First-principles data

Q: What does r2SCAN meta-GGA give for As incorporated on the Te sublattice in Na5CuO2Te [P4/mmm] (1 in 4)?
A: The substitution energy is 2.52 eV.

Task: estimate the r2SCAN+SOC result for Al substituting for Sn in La9ScSn2 [P4/mmm] (1 in 4).
Answer: substitution energy 1.25 eV